{"compound": "NbRhCoGa", "space_group": "No. 119", "system": "neutral point defect V_{Ga}, supercell size: 32 atoms, reference: pure elements", "method": "GGA-PBEsol", "formation enthalpy [eV]": 2.31}
{"compound": "CuH3NCl", "space_group": "No. 199", "system": "neutral point defect V_{H}, supercell size: 48 atoms, reference: pure elements", "method": "r²SCAN", "formation enthalpy [eV]": 1.45}
{"compound": "Nb3W", "space_group": "No. 166", "system": "neutral point defect W_{Nb}, Nb-rich limit, 32-atom supercell", "method": "r2SCAN+SOC", "remark": "doubtful: it includes the strain energy of another functional's geometry", "formation enthalpy [eV]": -0.04}
{"compound": "Mg2La3In4", "space_group": "No. 12", "system": "neutral point defect V_{Mg}, supercell size: 36 atoms, reference: pure elements", "method": "HSE", "remark": "doubtful: it includes the strain energy of another functional's geometry", "formation enthalpy [eV]": 1.29}